DFT results

Compound; Space group; Theory; Result
BiY3K4O8; R-3m; r2SCAN; calculated E_gap 3.29 eV
RbGeVBr6; P312; r2SCAN+U+rVV10; "ab-plane effective electron mass 4.0 m_0; electron effective mass along c 9.3 m_0"
Sc2Zr3Ru2; C2/m; r2SCAN; "distance between the nearest zirconium and ruthenium atoms 2.66 Å; distance between the nearest scandium and ruthenium atoms 2.74 Å"
AuPt3Ni2; P4/mmm; r2SCAN; mean ε2 over 800–2500 nm (interband only, no Drude term) 48
NaCsAsH; P3m1; r2SCAN+rVV10 shifted to the HSE06 gap; "static refractive index n(0) 2.15; optical permittivity ε_opt 4.64; refractive index n (λ = 589 nm) 2.44; Δn (long-wavelength limit) 0.082; birefringence Δn at 589 nm 0.245; threshold energy for direct absorption of 1 per micrometer 1.89 eV"
Al3CoNb3Si2; P-62m; r2SCAN; "volume-normalised absorption cross-section of a small spherical particle in water over 400–700 nm 13 μm²/μm³; volume-normalised absorption cross-section of a small spherical particle in water over 700–1350 nm 3.5 μm²/μm³"
Zn2MnSrBaAs2O2; I4mm; r2SCAN; "C11 141 GPa; C12 75.8 GPa; C13 35.8 GPa; C33 88.6 GPa; C44 44.9 GPa; C66 57.4 GPa"
Y2Al; Cmcm; r2SCAN; "CIELAB lightness L* 81; CIELAB a* (+ red, − green) -3; CIELAB b* (+ yellow, − blue) 1; CIELAB chroma C* 3"